low-density a-InGaZnO4 model with ρ = 5.53 g·cm⁻³, Zn atom (bonded to 4 O at 1.96 to 2.10 Å), pristine, quenched model 2; r2SCAN meta-GGA (remark: such values missed their lab check; a learned potential made the glass); C_Q(⁶⁷Zn) -21.1 MHz; electric field gradient asymmetry parameter 0.88
MoF* + H* → Mo* + HF* on the silicon-terminated (110) surface of Mo5Si3; harmonic transition-state theory on RPBE//rev-vdW-DF2 (remark: the saddle is only one stage's, and another may be higher; DFT didn't follow the whole path; the saddle is mainly another motion than the bond's breaking); log10 of the forward reaction rate per site in s⁻¹ at unit coverages and 200 °C -9.6; log10 of the forward reaction rate per site in s⁻¹ at unit coverages and 300 °C -5.3; log10 of the forward reaction rate per site in s⁻¹ at unit coverages and 400 °C -2.3; log₁₀(k_−1/s⁻¹), reverse step, per site with θ = 1 for each reacting adsorbate, T = 300 °C 12.9
α-cristobalite SiO2(101) surface with a single-silanol density of 4.9 nm⁻², reaction Hf-O-H* + GaMe3 → Hf-O-GaMe2* + CH4 (next cycle's ligand exchange; following O-H* + HfCl4 → O-HfCl3* + HCl and then O-HfCl3* + H2O → O-HfCl2(OH)* + HCl and then O-HfCl2(OH)* + H2O → O-HfCl(OH)2* + HCl and then O-HfCl(OH)2* + H2O → O-Hf(OH)3* + HCl; the grafted Hf is bonded to one O and one OH of the surface), 1.63 nm² slab cell; r²SCAN+rVV10; ZPE(TS) − ZPE(adsorbed state) -0.08 eV; ZPE correction to the transition state energy, referenced to the separated reactants -0.01 eV; zero-point vibrational energy (ZPVE) correction to the adsorption energy of the reactant before it reacts 0.07 eV; difference in zero-point energy between the separated products and the separated reactants (products minus reactants) 0.07 eV
clean W(110), reaction [S]* + Hf(NEtMe)4 → NEtMe* + [S]Hf(NEtMe)3* (Hf(NEtMe)4 = tetrakis(ethylmethylamido)hafnium) at a full inhibitor layer of butanethiol (bound by BuSH → C4H9* + S* + ½ H2; 2.7 per nm²), lateral cell area: 1.48 nm²; r²SCAN+rVV10 (remark: not checked against measurements; an unconfirmed saddle); transition-state energy referenced to the reactants at infinite separation 0.69 eV; activation energy from the adsorbed state 1.79 eV
the reaction SiN(CH3)2* → N(CH3)2* + Si* on Mo(110); rev-vdW-DF2; d(N–Si) at the transition state for the bond being cleaved 2.56 Å; modulus of the imaginary harmonic frequency of the transition structure on a rigid slab 175 cm⁻¹; net atomic Bader charges summed over the adsorbate in the transition state -0.54 e; ZPE correction to the forward barrier -0.06 eV
Zr–N bond scission in Zr(OH)3-NHZr(OH)3 (oxidized Zr nitride surface cluster) by aqueous H2O2 with retention of the O–O bond, microsolvated by 3 extra waters, 1 mol/L etchant, metal binds the entering ligand first; ωB97M-V/C-PCM//B3LYP-D4 (remark: this method missed its lab check; the metal has fewer neighbors than in many solids, so may react far more easily than its film; the metal may hold too few waters; ωB97M-V's barriers on metals are below measured ones; forms with a further bridge, which can be much lower, were left out); activation free energy at 25 °C (largest rise from the reactants or any earlier minimum) 71.5 kJ/mol; log10 of the Eyring rate constant per bond (s⁻¹) at 25 °C and 1 M etchant 0.3
CeMg2Si2-type BaPd2As2, after r2SCAN structural relaxation; r²SCAN + Boltzmann transport with a constant mean free path (remark: this method missed its lab check); low-field ordinary Hall constant at 295 K for a field applied along the a direction (positive if hole-like) 2.21 ×10⁻¹⁰ m³/C; low-field ordinary Hall coefficient R_H at 295 K for B ∥ c -0.191 ×10⁻¹⁰ m³/C; direction-averaged initial slope dρ_H/dB of the ordinary Hall resistivity at 295 K (negative if electron-like) 1.41 ×10⁻¹⁰ m³/C
β-Ga2O3 (C2/m) with In on 2.5% of the Ga sites (9.5×10²⁰ cm⁻³), periodic array of neutral dopants, site beside 6 O, at the undoped r2SCAN lattice, no spin-orbit coupling; HSE06 on r²SCAN geometries (remark: not checked against measurements); E_V(doped) − E_V(undoped) with the host cores aligned -0.007 eV; valence-band-edge spectral weight after doping 99 %; VBM weight on In 0.3 %; dopant-induced CB edge shift (host-core reference) 0.008 eV; retained spectral weight at the conduction band minimum (CBM) 100 %; projection of the CBM state onto In 2.1 %
Ru(0001) with one hcp-bound O atom per four top-layer Ru atoms (2×2 periodicity), C atom (in C9H9O3Ru; bonded to 2 H, C and Ru; C-C 1.42 Å, C-Ru 2.25 Å) of the adsorbed product of the step Ru(dmbd)(CO)3 → C9H9O3Ru* + H* (Ru(dmbd)(CO)3 dissociates at a C-H bond of one of the diene's methyls; dmbd = 2,3-dimethylbutadiene), coverage 0.99 × 10¹⁴ cm⁻²; r²SCAN ΔSCF on r²SCAN+rVV10 geometries (remark: its lab check passed, but had no case like this; the product may have lower forms); Fermi-referenced C 1s XPS binding energy calibrated to a single measured peak 284.34 eV
amorphous Si2N2O surface model with NH2, OH and NH groups at respective areal densities of 1.7, 3.4 and 3.4 nm⁻², reaction BuSH → SBu* + H* (by S-H scission, opening one of the surface's Si-N bonds; BuSH = butanethiol), 1.18 nm² slab cell, gas phase at 10 Pa; transition-state theory on rev-vdW-DF2//r²SCAN+rVV10 (remark: this method missed its lab check on sticking probabilities; its edge-sharing tetrahedra may be unusually reactive; one patch of a glass that a learned potential made; the slab has a lower form; with estimated vibrations); log10 of the forward rate constant from the adsorbed state (s⁻¹) at 250 °C -2.5
amorphous In-Ga-Zn oxide (In:Ga:Zn = 2:2:1), O atom (of a hydroxyl; neighbours Zn at 2.04 Å (which has 5 O), In at 2.23 Å (6 O), In at 2.38 Å (7 O); H at 0.970 Å; 0.97 Å from the defect) at interstitial H (charge +1; as a hydroxyl; nearest metals In at 2.5 Å, In at 2.7 Å, In at 2.7 Å, In at 2.7 Å and Zn at 2.7 Å); HSE06 on r²SCAN geometries (remark: such values missed their lab check; a learned potential made the glass; includes a lasting rearrangement of the glass); ¹⁷O quadrupole coupling constant (C_Q) -6.82 MHz; electric field gradient asymmetry parameter 0.24
isolated neutral Se–I atom pair, lowest state found, φ defined by V(r) = (Z_1Z_2e²/4πε_0r)φ(r); scalar-relativistic r²SCAN (remark: not checked against measurements); screening function at an interatomic distance of 2.2 Å -0.000150; screening function at an interatomic distance of 2.4 Å -0.000219